Calculated properties

formula, space group, case, theory, remark, result
alpha-bismuth selenide, -, "Be_{Bi} defect, in the growth that favours it most, with chemical potentials relative to the elements of -1.88 eV for Be and -1.09 eV for Bi", r2SCAN+rVV10 with HSE06 band edges, not checked against measurements, formation energy E_f of the defect with charge +1 for a Fermi level at the top of the valence band 1.54 eV; formation energy E_f of the defect with charge -1 for a Fermi level at the top of the valence band 1.40 eV; formation energy (E_F = E_g/2) 0.99 eV
breakdown of W(C2H4)Br already adsorbed on tungsten (110) into WBr* and C2H4*, -, -, harmonic transition-state theory on r2SCAN+rVV10//rev-vdW-DF2, the same calculation in rev-vdW-DF2 missed its lab check on barriers, "log10(k_f/s⁻¹) at 200 °C -4.1; log10(k_f/s⁻¹) at 300 °C -1.2; log10(k_f/s⁻¹) at 400 °C 0.8; log10 of the reverse rate constant in s⁻¹ at 300 °C, per site at unit coverages 1.1"
ordered Hf0.5Zr0.5O2, #7, "nearest-neighbor Al_{Hf}–F_{O} pair, polar orthorhombic phase, Hf and Zr in alternate (001) planes, charge +1, spin 1/2, on the O site with 2 Hf and 1 Zr at a mean 2.11 Å, about C1 symmetry, nucleus: Hf with 7 O at 2.01 to 2.46 Å, 2.46 Å from the atom with the most spin", PBEsol on HSE06 geometries, "a lower, rearranged state exists", Voronoi atomic spin population ρ -0.007 electrons
Zr diffusion along the Σ5 (310)[001] symmetric tilt grain boundary in fcc Cu, -, -, RPBE, the same calculation in r2SCAN missed its lab check, energy of Zr in the substitutional position above its ground-state configuration there 0.00 eV; energy of the Zr–vacancy complex on Cu sites above the most stable Zr configuration there 0.54 eV; relative stability of the Zr interstitial/interstitialcy (energy above the lowest-energy Zr state there) 0.23 eV
B1 magnesium oxide, -, "nearest-neighbor N_{O}–Va_{Mg} pair, charge +1, spin 1, about Cs symmetry, nucleus: O with 1 N at 1.30 Å and 4 Mg at 2.16 to 2.45 Å, 1.3 Å from the atom with the most spin", DFT-HSE06, -, isotropic ¹⁷O hyperfine constant A_iso -17.3 MHz; A_dip(¹⁷O) (A∥ = A_iso + 2A_dip) 16.3 MHz; quadrupolar coupling constant χ of oxygen-17 -9.85 MHz; nuclear quadrupole coupling asymmetry η 0.13; Voronoi atomic spin population ρ 0.356 electrons; PAW-sphere s spin population of the atom 0.006 electrons
gas-phase protolysis Ni(EtCp)2 + N2H4 → Ni(NH2NH)(EtCp) + EtCpH, -, EtCpH: 1-ethylcyclopentadiene, transition-state theory with Eckart tunneling on r2SCAN-D4//ωB97X-D3(BJ), "the same calculation in ωB97M-V missed its lab check on rates; needs a change of spin, so may be far slower", base-10 logarithm of the bimolecular rate constant in cm³ molecule⁻¹ s⁻¹ for the triplet path at 100 °C in the high-pressure limit -30.0; base-10 logarithm of the bimolecular rate constant in cm³ molecule⁻¹ s⁻¹ for the triplet path at 200 °C in the high-pressure limit -26.8; base-10 logarithm of the bimolecular rate constant in cm³ molecule⁻¹ s⁻¹ for the triplet path at 300 °C in the high-pressure limit -24.7; base-10 logarithm of the bimolecular rate constant in cm³ molecule⁻¹ s⁻¹ for the triplet path at 400 °C in the high-pressure limit -23.1
oxidation of the Si–Ge bond in SiGe (modeled by the cluster SiH(GeH3)(OH)-GeH3) by H2O2 combined with HF in aqueous solution, -, "3 further explicit waters, etchant at 1 mol/L, its parts already together, multistep oxidation", ωB97M-V/C-PCM//B3LYP-D4, this method missed its lab check, "reactant-complex free energy at 25 °C, referenced to the free reactants 33.8 kJ/mol; ΔG(separated reactants → TS1) for Si-O formation with 5 H transfers at 25 °C 75.2 kJ/mol; Gibbs energy of the addition intermediate at 25 °C measured from the isolated reactants 41.5 kJ/mol; ΔG(TS2) vs. separated reactants, Ge–O bond forming, Si–Ge and O–O bonds breaking, 3 H transfers, T = 25 °C 80.6 kJ/mol; Gibbs free energy of the product complex relative to the separated reactants at 25 °C -439.3 kJ/mol"
"SiO2(101) (α-cristobalite, 4.9 single silanols/nm²)", -, "reaction O-SiH(NMe2)2* + NH3 → O-Si(NH2)(NMe2)2* + H2 (co-reactant's ligand exchange; following O-H* + SiH(NMe2)3 → O-SiH(NMe2)2* + HNMe2; the grafted Si is bonded to one O of the surface), 1.63 nm² cell", transition-state theory on rev-vdW-DF2//r2SCAN+rVV10, r2SCAN+rVV10 missed its lab check on barriers; a higher saddle may lie on the way, base-10 logarithm of the forward reaction rate (s⁻¹ per vacant site) for the gaseous reactant at 1 Torr and 100 °C -11.2; base-10 logarithm of the forward reaction rate (s⁻¹ per vacant site) for the gaseous reactant at 1 Torr and 200 °C -8.6; base-10 logarithm of the forward reaction rate (s⁻¹ per vacant site) for the gaseous reactant at 1 Torr and 300 °C -6.8; base-10 logarithm of the forward reaction rate (s⁻¹ per vacant site) for the gaseous reactant at 1 Torr and 400 °C -5.6; log10(k/s⁻¹) from the adsorbed state at 100 °C -8.8; log10(k/s⁻¹) from the adsorbed state at 200 °C -4.6
RuSi (ruthenium monosilicide), #221, "Be solute, rich limits set by the pure elements or spontaneous vacancies, ignoring other compounds", DFT-r2SCAN, this method missed its lab check; this route is in doubt, "equilibrium activation energy Q for diffusion via Ru vacancies in the Ru-rich limit, measured from its lowest-energy site 6.92 eV; equilibrium activation energy for diffusion by the Ru vacancy mechanism, relative to its most stable site (Si-rich limit) 6.11 eV"
"C dangling bond (backed by three Si, a C adatom over a second-layer C) with added SH near the interface of SiO2 on the polar faces of 4H-SiC", -, "0.4 Å into the amorphous SiO2 from interface 1, the Si face, (0001), of 4H-SiC against SiO2", DFT-r2SCAN, "one site in one model; the site was built around H, so may be tight; a lower structure may be missing; the passivant also bonds to other atoms; the defect moves or rebonds away from this site; not checked against measurements", "passivation reaction energy (negative if exothermic) exchanging atoms with orthorhombic S8 and H2 molecules (Fermi level at mid-gap of 4H-SiC) -0.64 eV; passivation ΔE (exothermic negative) for reaction with H2S giving off 1/2 H2, Fermi level at gap center of 4H-SiC -0.36 eV"
theta-alumina, -, "nearest-neighbor Ga_{Al}–Mg_{Al} pair, charge +1, spin 1, on the Al site with 4 O at a mean 1.77 Å and the Al site with 6 O at a mean 1.93 Å, about C1 symmetry, nucleus: Mg with 6 O at 1.94 to 2.12 Å, part of the defect, 2.12 Å from the atom with the most spin", DD-PBE0 on HSE06 geometries, the isotropic part lacks core polarization, isotropic part of the ²⁵Mg hyperfine tensor 1.90 MHz; anisotropic ²⁵Mg hyperfine coupling constant b (A∥ = a + 2b) 0.14 MHz
amorphous Al2O3 on amorphous In3GaZn2O8, -, In atom (bonded to 5 O at 2.00 to 2.36 Å; 2.2 Å from the defect's centre; 0.2 Å into the amorphous Al2O3 from the interface) at an O vacancy (charge +2; 1.1 Å into the amorphous In3GaZn2O8 from the interface) in a stack, r2SCAN ΔSCF on HSE06 geometries, atoms' shifts narrowly missed their lab check; one small model of the interface; includes a wider rearrangement of the stack, ΔE_B(In 3d) relative to the same atom in the defect-free system 0.80 eV
interstitial-type O defect near the boundary of non-crystalline HfO2 on non-crystalline Al2O3, -, "5.8 Å into the amorphous HfO2 from interface 1, bonded to 3 Hf + 1 O at charge +2, bonded to 4 Hf at charge -2", TASK, one site in one model; a metastable level in HSE06; the glass itself may hold the carrier; includes a wider rearrangement of the stack; the defect moves or rebonds away from this site; not converged with the cell's size; its depth differs with its charge; the same calculation in HSE06 missed its lab check, "E(0/-1) − E_V, with E_V of amorphous HfO2 0.58 eV; E(-1/-2) − E_V, with E_V of amorphous HfO2 0.27 eV"
single Au adatom at a square-microfacet (A-type) step on the Zn(0001) surface, -, -, DFT-PBEsol, -, adatom energy at the step bottom relative to the terrace -1.067 eV
non-crystalline Ga-Zn oxide of metal composition Ga:Zn = 1:1, -, "O atom (bonded to 2 Ga and 1 Zn; 2.96 Å from the defect) at an O vacancy with one H 2.2 Å away (charge -1; as H on metal; the missing O was bonded to 1 Ga and 3 Zn; the metals nearest to the vacant site are Ga at 1.5 Å, Zn at 1.7 Å, Zn at 1.8 Å, Zn at 2.0 Å and Ga at 3.3 Å)", DFT-r2SCAN, "not checked against measurements; a learned potential made the glass; metals trap two of the electrons; without the cell's charged background, about 0.2 eV higher per unit of positive charge; with the core hole its sign may differ", O 1s XPS binding energy shift (initial-state approximation) referenced to the mean of all O sites in the defect-free film -0.13 eV; initial-state ΔBE(O 1s) vs. the same atom without the defect 0.14 eV
amorphous In-Zn oxide (In:Zn = 1:3), -, "Zn atom (bonded to 4 O; 3.68 Å from the defect) at an O vacancy (charge +2; the missing O was bonded to 2 In and 2 Zn; nearest metals In at 2.4 Å, In at 2.5 Å, Zn at 2.5 Å, Zn at 2.9 Å and Zn at 2.9 Å)", DFT-r2SCAN, "not checked against measurements; a learned potential made the glass; without the cell's charged background, about 0.2 eV higher per unit of positive charge; with the core hole its sign may differ", Zn 1s XPS binding energy shift (initial-state approximation) referenced to the mean of all Zn sites in the defect-free film -0.22 eV; initial-state ΔBE(Zn 1s) vs. the same atom without the defect -0.02 eV